First-principles data

oxygen–neon neutral-atom pair in isolation, lowest electronic state found, classical scattering, repulsive part of the potential, Ne projectile on a stationary O target, lab-frame energy by scalar-relativistic r2SCAN (remark: not checked against measurements) -> Sn(E = 226 eV) 166 eV Å², Sn(E = 678 eV) 273 eV Å², Sn(E = 2261 eV) 395 eV Å², Sn(E = 6784 eV) 426 eV Å²
C in Fd-3m, interstitial C next to interstitial H, charge -1, Cs symmetry, local vibrational mode: the 3rd highest of 7 found about its light atoms, a bend or wag of H across its bond to C by HSE06 at r2SCAN's lattice -> harmonic wavenumber 1803 1/cm
Ga dangling bond with two As and one O back-bond near the Al₂O₃/Ga-terminated GaAs(001) interface, 0.8 Å into the GaAs from interface 1, the upper cation-terminated (001) face of GaAs against Al2O3, total charge 0, reaction: Ga-H + HF → Ga-F + H2 by HISS (remark: one path at one site in one model; the start was held apart, and is no minimum; not checked against measurements) -> ΔEIS relative to a lone neutral passivated DB and HF gas 0.79 eV
Si substituting for Ru at the Σ3 (111)[11̄0] symmetric tilt grain boundary in CsCl-type RuAl, with 3.24 solute atoms per square nanometre by r2SCAN + Landauer transport (remark: this method missed its lab check on pure metals' clean boundaries; may not be converged) -> impurity-induced excess boundary resistance (resistance × area) 0.56 fΩ m², ASR (area-specific resistance) 2.06 fΩ m², average probability of electron reflection 74.1 %, Landauer conductance divided by cross-sectional area 0.3592 ×10¹⁵ S/m²
clean β-Ga₂O₃(010) surface, surface O atom (bonded to 2 Ga, and to C of the adsorbate; 0.1 Å above the adsorbate-free surface's top heavy atom) beside reacted hexafluoroacetylacetone (enol) (split into C5HF6O2 (on Ga and O) and H (on O)), surface coverage 0.73 nm⁻² by r2SCAN on r2SCAN+rVV10 geometries (remark: the surface is metastable, as it has a lower form; other products may be lower) -> Bader atomic charge q(O) in the electronic ground state -1.16 e, final-state Bader charge of O, including the core-hole charge -0.72 e
interstitial O atom beneath the tetragonal WSi₂(112) surface with Si termination, most stable subsurface site at depths of 2.15 to 4.3 Å, 1.2 O per nm² by BEEF-vdW on rescaled rev-vdW-DF2 geometries (remark: the same calculation in rev-vdW-DF2 missed its lab check on pure metals) -> energy change on absorbing O from H₂O(g) and releasing H₂(g) (negative if energetically favourable) 2.93 eV, energy relative to the O adatom 3.87 eV
Mo at the (11-23)[1-100] symmetric tilt grain boundary in hcp Ru, substituting for Ru, 3.63 solute atoms per nm² by PBEsol + Landauer transport (remark: the same calculation in r2SCAN missed its lab check on pure metals' clean boundaries; may not be converged) -> impurity-induced excess boundary resistance (resistance × area) 0.013 fΩ m², ASR (area-specific resistance) 0.661 fΩ m², average probability of electron reflection 53.4 %, Landauer conductance divided by cross-sectional area 0.8079 ×10¹⁵ S/m²
amorphous mixed oxide of indium, gallium and zinc in the atomic proportions 1:3:6, Zn atom (bonded to 4 O; 3.07 Å from the defect) at an O vacancy holding two H (charge +2; as one H on metal and a hydroxyl; the missing O was bonded to 1 In, 1 Ga and 2 Zn; nearest metals Ga at 1.9 Å, Zn at 2.0 Å, Zn at 2.2 Å, In at 3.1 Å and Ga at 3.5 Å) by DFT (r2SCAN) (remark: not checked against measurements; a learned potential made the glass; without the cell's charged background, about 0.2 eV higher per unit of positive charge; with the core hole its sign may differ) -> initial-state ΔBE(Zn 1s) vs. the Zn mean in the defect-free film -0.48 eV, initial-state zinc 1s core-electron binding energy minus that of the same atom without the defect 0.03 eV
wz-Al₀.₇₅Sc₀.₂₅N with Zr and compensating vacancies on 6.25% and 2.08% of the cation lattice sites, respectively, (0001) film, +2% biaxial strain, one Al₃₂Sc₁₂Zr₃N₄₈ SQS, single-domain by DFT (r2SCAN) (remark: not checked against measurements) -> e31 -0.57 C/m2, e15 -0.08 C/m2, effective e31 of a clamped film -2.70 C/m2
platinum triiodide (PtI₃) in C2/c, #15 by optB88-vdW//rev-vdW-DF2 (remark: not checked against measurements) -> enthalpy of formation at 298 K from solid Pt and I2 gas at 1 bar (harmonic approximation) -0.477 eV/atom
strontium–niobium neutral-atom pair in isolation, lowest-energy state found, with respect to the isolated atoms by scalar-relativistic CCSD(T) (remark: not checked against measurements; less sure, as one determinant describes the pair poorly) -> potential energy of interaction with the atoms 2.2 Å apart 1.061 eV, potential energy of interaction with the atoms 2.4 Å apart 0.090 eV, potential energy of interaction with the atoms 2.6 Å apart -0.395 eV
initially uncovered monoclinic-phase HfO₂ (1̄11) facet following adsorption of 6.9 HF per square nanometre, removal of one surface atom as H2O(g), simulation cell with a 1.31 nm² cross-section parallel to the surface by HSE06//r2SCAN+rVV10 (remark: not checked against measurements; a rebuilt layer, which a real surface needn't reach; an upper bound) -> ΔE_removal at the most favorable site found, with any ligands drawn from the surface 1.24 eV
tetragonal (P42/nmc) HfO2 with Ce on 6.25% of the cation sites, with the dopants filling adjacent cation planes in turn, normal to the polar phase's c axis, stress-free, Hf30Ce2O64 cell by r2SCAN+rVV10 -> Z*(Ce), mean 5.32 e, Z*(Hf), mean 5.31 e, Z*(O), mean -2.65 e
c-indium(III) oxide, Na replacing In, 24d Wyckoff site with 6 oxygen neighbors, average site–O distance 2.19 Å by DD-RSH-CAM (remark: a charge may not be stable; the host's gap may be too wide) -> ε(1+/2+) − Ev 1.23 eV, Ec − ε(1+/2+) 2.45 eV
the gas-phase reaction SnCl2 + HF → SnFCl + HCl by transition-state theory on CCSD(T)//PBE0-D3(BJ) (remark: not checked against measurements; the saddle lies below the separated products; the reactants first form a complex; the barrier from the reactants' complex may be much higher) -> log10(k′/s⁻¹), with k′ the pseudo-first-order rate constant at 100 Pa co-reactant and 200 °C 2.8, log10(k′/s⁻¹), with k′ the pseudo-first-order rate constant at 100 Pa co-reactant and 300 °C 2.9, log10(k′/s⁻¹), with k′ the pseudo-first-order rate constant at 100 Pa co-reactant and 400 °C 2.9
non-polar orthorhombic (Pbcn) HfO2 with Zr on 50% of the cation sites, with the dopants filling adjacent cation planes in turn, normal to the polar phase's a axis, Hf₁₆Zr₁₆O₆₄ cell at its equilibrium lattice parameters by r2SCAN+rVV10 -> min(apc, bpc, cpc) 4.950 Å, intermediate pseudocubic lattice parameter 5.205 Å, largest of the three pseudocubic cell lengths 5.696 Å
PtCu₃ in Pm3̄m, #221 by RPBE -> a-axis lattice constant 3.7635 Å; vs expt.: a = 3.717 Å (cubic)
the aqueous conversion of [Fe(NH3)3(H2O)3]²⁺ (octahedral, quintet) to [Fe(NH3)3(H2O)2]²⁺ (trigonal bipyramidal, quintet), balanced by liquid water by LC-ωPBE-D3(BJ)/SMD//B3LYP-D4 with no outer waters (remark: not checked against measurements) -> standard Gibbs free energy change at 25 °C 2.8 kJ mol⁻¹
amorphous Sc2O3, one H2O molecule, at one cell's lowest site, centred 2.3 Å from the nearest atom of the undisturbed glass, closest contact H to O 1.46 Å, at rest by r2SCAN+rVV10 (remark: a learned potential made the glass; for the intact gas, which may also react with the glass) -> total Bader charge of the molecule -0.10 e, r_max (longest bond in the molecule) 1.048 Å, max. glass-atom displacement 0.24 Å, strain energy stored in the glass 0.60 eV
Zn/Hf co-substituted wurtzite GaN with cation-site fractions of 12.5% Zn and 12.5% Hf, fully relaxed, single Ga₃₆Zn₆Hf₆N₄₈ SQS by DFT (LDA) (remark: not checked against measurements) -> low-frequency dielectric constant for E ⊥ c, clamped cell 10.72, clamped static relative permittivity along the c axis 13.48
clean Rh(111) surface, surface Rh atom (bonded to H and 9 Rh, and to C of the adsorbate; level with the adsorbate-free surface's top heavy atom; one of 2 alike) beside reacted SiMe3(NHSiMe3) (split into C4H13NSi2 (on Rh) and 2 × CH3 (on Rh)), surface coverage 1.01 nm⁻² by r2SCAN ΔSCF on r2SCAN+rVV10 geometries (remark: its lab check passed, but had no case like this; other products may be lower) -> Rh 3d5/2 binding energy (referenced to the Fermi level, calibrated to one measured line) 307.12 eV, XPS chemical shift of Rh 3d5/2 from the substrate component -0.10 eV, initial-state Rh 3d5/2 chemical shift referenced to the substrate signal -0.20 eV, screening component of the substrate-referenced rhodium 3d5/2 binding-energy shift 0.10 eV
AlN in F-43m, interstitial He at the intrinsic stacking fault on (111), charge 0, relative to its lowest site in the bulk by HSE06 on r2SCAN geometries (VASP) (remark: not checked against measurements) -> site energy at 1.4 Å from the fault center toward the anion face, next to 3 Al and 3 N -0.332 eV
hydroxylated (1̄11) surface of monoclinic ZrO₂, with 4.5 bridging OH groups per nm², reaction O-H* + Ru(tmm)(CO)3 → O-Ru(CO)3(tmm·H)* (Ru(tmm)(CO)3 = tricarbonyl(trimethylenemethane)ruthenium) at a full inhibitor layer of (dimethylamino)trimethylsilane (bound by SiMe3(NMe2) + H* → SiC3H9* + C2H7N; 3.0 per nm²), less one molecule per cell,, 10 Pa gas pressure, 1.33 nm² cell by transition-state theory on rev-vdW-DF2//r2SCAN+rVV10 (remark: not checked against measurements; the product can fall back, so it assumes a further step that takes 1 s; with estimated vibrations) -> log10(net TOF / s⁻¹) at 150 °C, without competing reactions -16.7, log10(net TOF / s⁻¹) at 250 °C, without competing reactions -16.1, log10(net TOF / s⁻¹) at 350 °C, without competing reactions -15.7
rutile TiO2, (111) film at -0.5% biaxial strain, space group C2/m, the ideal rutile cell's axes a ≤ b by DFT (PBEsol) (remark: the same calculation in PBEsol on the r2SCAN+rVV10 structure missed its lab check; its symmetry isn't settled) -> a-axis high-frequency permittivity ε∞ 7.36, ion-clamped dielectric constant along b 7.36, cc component of the high-frequency dielectric tensor ε∞ 8.80